Computed values

r²SCAN+rVV10 gives a surface Ru atom (bonded to H and 9 Ru; level with the adsorbate-free surface's top heavy atom; one of 4 alike) beside reacted SiH4 (split into SiH (on Ru) and 3 × H (on Ru)) on bare Ru(0001) (coverage 0.99 per nm²) (remark: other products may be lower) a ruthenium–hydrogen bond length of 1.95 Å, a minimum Ru–Ru bond length of 2.57 Å and a longest Ru–Ru bond of 2.72 Å.